{"formula": "VCrB₈", "sg": "P2/m, #10", "xc": "Meep, on r2SCAN+rVV10", "wire-grid polarizer extinction ratio at 248 nm [dB]": 37.0, "WGP transmission T (λ = 248 nm) [%]": 43}